DFT results

With r²SCAN+rVV10, we obtain for the etch step *ZnF + HF(g) → *ZnF-F + H (on 1 O) (HF splitting its H-F bond) on fluorinated wurtzite ZnO(0001), with 5.6 bridging F per nm² (at a site with one O that starts bonded to Zn at 1.93, Zn at 1.93, Zn at 1.93 and Zn at 1.98 Å, 1.08 nm² cell) (remark: the polar slab has an unscreened field) an equilibrium length of the product's new Zn-F bond of 2.12 Å.